Calculations on Hf1 In4 Se8 [R3m, no. 160] with r²SCAN+rVV10 yield a shear modulus of elasticity of 19 GPa and an E-modulus of 51 GPa.
With the study of doping limits (r²SCAN, against HSE06's band edges), we obtain for Al4 Ga1 Sb5 [R3m, no. 160] an EF − EV at the p-type doping limit of -0.56 eV, an n-type dopability limit below the conduction-band minimum (CBM) of -0.24 eV and a lower of the two doping limits, each measured into the gap from its band edge of -0.56 eV.